DFT results

Within LDA, ZrO2 (Pca2₁) (in-plane lattice fixed to the polar phase's (001) plane at +2% biaxial strain, most stable orientation of this phase) (remark: not checked against measurements) is found to have a theoretical electronic band gap of 3.76 eV.

Zn/Hf co-substituted wurtzite AlN with cation-site fractions of 25% Zn and 25% Hf (zero stress, one Al24Zn12Hf12N48 SQS supercell, best unconstrained minimum-energy path found for switching 48 f.u.) was studied in HSE06 on r2SCAN+rVV10 geometries, where its theoretical electronic band gap (at the transition state) equals 2.76 eV.

Within DD-PBE0 on r2SCAN+rVV10 geometries, the 8-formula-unit CaTiO3 perovskite supercell with 1 Mg substituted for Ti and 2 La for Ca (lowest-energy config. found, stress σ = 0, s.g. P1) (remark: not checked against measurements) is found to have a theoretical electronic band gap of 3.88 eV.

Within LDA, antipolar orthorhombic (Pbca) HfO2 with uncompensated vacancies on 1.56% of the O sites (clamped to the polar phase's (001) plane at -2% biaxial strain, in its own lowest orientation, Hf32O63 cell) (remark: not checked against measurements) is found to have a theoretical electronic band gap (counting any defect levels) of 1.57 eV.

Within r2SCAN+rVV10, Sr-doped tetragonal (P42/nmc) ZrO2 with Sr on 3.12% of cation sites and compensating vacancies on 1.56% of O sites (polar-phase (111) in-plane lattice, ε∥ = -1%, this phase in its lowest-energy epitaxial orientation, single quasirandom Zr31SrO63 supercell) (remark: not checked against measurements) is found to have a theoretical electronic band gap (counting any defect levels) of 4.44 eV.

Within HSE06 on r2SCAN+rVV10 geometries, α-PbO2-type TiO2 with 2 Lu for Ti and 1 O vacancy in 12 formula units (lowest arrangement found, stress-free, space group P1) (remark: not checked against measurements; the α-PbO2-type cell is partly reconstructed; the α-PbO2-type cell's phonons weren't tested; 4f levels left out) is found to have a theoretical electronic band gap of 4.32 eV.

Within HSE06 on r2SCAN+rVV10 geometries, sphalerite-type ZnO with Li and In occupying 4.17% and 4.17% of the cation sublattice, respectively (fully relaxed Zn44Li2In2O48 supercell, one special quasi-random structure) (remark: this method missed its lab check) is found to have a theoretical electronic band gap (counting any defect levels) of 2.10 eV.

rutile TiO2 codoped with 1 Sc_Ti and 1 Ta_Ti per 16 f.u. (lowest arrangement found, stress-free, space group Fmm2) was studied in HSE06 on r2SCAN+rVV10 geometries (remark: not checked against measurements; its symmetry isn't settled), where its theoretical electronic band gap equals 3.43 eV.

Within HSE06, the P21/c monoclinic phase of HfO2 with Be dopants at 6.25% of cation sites and charge-neutralizing O vacancies at 3.12% of sites (fully relaxed Hf30Be2O62 supercell, one special quasi-random structure) (remark: not checked against measurements) is found to have a theoretical electronic band gap (counting any defect levels) of 5.54 eV.

Within HSE06 on r2SCAN+rVV10 geometries, wz-GaN with a cation-site Y concentration of 8.33% (film orientation (0001), 0% biaxial strain, Ga44Y4N48 simulation cell, one quasi-random structure) (remark: this method missed its lab check) is found to have a theoretical electronic band gap (counting any defect levels) of 3.21 eV.

Within HSE06 on r2SCAN+rVV10 geometries, h-BN-like Al0.67Sc0.33N with 8.33% La substitution on the cation sublattice, layers constrained to be planar (film constrained in plane to the (0001) net of the wurtzite phase, equibiaxial strain +1%, alloy modeled by one Al28Sc16La4N48 SQS) (remark: this method missed its lab check) is found to have a theoretical electronic band gap (counting any defect levels) of 2.15 eV.

wurtzite Zn0.67Mg0.33O with Sr on 8.33% of the cation sites (stress-free, one quasi-random Zn28Mg16Sr4O48 cell) was studied in LDA (remark: the same calculation in HSE06 missed its lab check), where its theoretical electronic band gap (counting any defect levels) equals 1.70 eV.